Calculated properties

r2SCAN+rVV10 gives tetragonal VFeSe2 (P-4m2, No. 115) a net moment of 0.25 μB per atom.

r2SCAN+U gives monoclinic MnTlF4 (C2/c, No. 15) a net moment of 0.67 μB per atom.

r2SCAN+U gives triclinic strontium molybdenum trioxide (P-1, No. 2) a net moment of 0.00 μB per atom.

r2SCAN+U predicts that orthorhombic V4CaO10 (Pmm2, No. 25) has a net moment of 0.00 μB per atom.

r2SCAN+U predicts that monoclinic CoSrF5 (C2/c, No. 15) has a net moment of 0.00 μB per atom.

r2SCAN+U gives trigonal V2MnBaLi2O8 (P-3, No. 147) a net moment of 0.00 μB per atom.

r2SCAN gives monoclinic Na2CuN4O12 (P2_1/c, No. 14) a net moment of 0.05 μB per atom.

r2SCAN+rVV10 gives monoclinic IrS2O8 (C2/m, No. 12) a net moment of 0.00 μB per atom.

r2SCAN+U predicts that monoclinic VY2O5 (C2/c, No. 15) has a net moment of 0.12 μB per atom.

r2SCAN predicts that Na2Cu2Si4O11 (P-1) has a net moment of 0.00 μB per atom.

r2SCAN gives trigonal NbLi2F6 (P-31m, No. 162) a net moment of 0.00 μB per atom.

r2SCAN+U gives beta1-potassium hexafluorouranate(IV) a net moment of 0.00 μB per atom.

r2SCAN+rVV10 gives SrBiF6 (R-3m) a net moment of 0.11 μB per atom.

r2SCAN+U predicts that rhombohedral MoSiP3O11 (R-3c, No. 167) has a net moment of 0.00 μB per atom.

r2SCAN+U gives monoclinic TiCrLaCaO6 (Pc, No. 7) a net moment of 0.00 μB per atom.

r2SCAN predicts that triclinic Al11Mn4 (P-1, No. 2) has a net moment of 0.14 μB per atom.

r2SCAN gives BaCuO2(O2) (P-1) a net moment of 0.00 μB per atom.

r2SCAN+rVV10 predicts that orthorhombic MnSr2As2 (Ibam, No. 72) has a net moment of 0.00 μB per atom.

r2SCAN+U predicts that Li2Fe(SO4)2 (P21/c) has a net moment of 0.00 μB per atom.

r2SCAN+rVV10 predicts that orthorhombic CoRb2S2 (Ibam, No. 72) has a net moment of 0.00 μB per atom.

r2SCAN+rVV10 gives tetragonal CuSr2O2I2 (I4/mmm, No. 139) a net moment of 0.00 μB per atom.

r2SCAN predicts that monoclinic MnZn4Se5 (Cm, No. 8) has a net moment of 0.00 μB per atom.

r2SCAN gives triclinic CuRb4Si2O7 (P-1, No. 2) a net moment of 0.00 μB per atom.

r2SCAN+U predicts that perovskite KNiF3 (Pm-3m) has a net moment of 0.00 μB per atom.

r2SCAN predicts that orthorhombic Cu2Lu2O5 (Pna2_1, No. 33) has a net moment of 0.00 μB per atom.

r2SCAN+U predicts that triclinic Na2VSO4F3 (P-1, No. 2) has a net moment of 0.00 μB per atom.

r2SCAN gives tetragonal RhU2C2 (I4/mmm, No. 139) a net moment of 0.54 μB per atom.

r2SCAN+rVV10 gives tetragonal SnMnAg2Te4 (I-42m, No. 121) a net moment of 0.00 μB per atom.

r2SCAN predicts that tetragonal NiPt2Ge (I4/mcm, No. 140) has a net moment of 0.00 μB per atom.

r2SCAN+U predicts that Ca2FeO3Cl (P4/nmm) has a net moment of 0.00 μB per atom.

r2SCAN+U predicts that perovskite CoTlF3 has a net moment of 0.00 μB per atom.

r2SCAN+U predicts that orthorhombic SnFeZnO4 (Imma, No. 74) has a net moment of 0.00 μB per atom.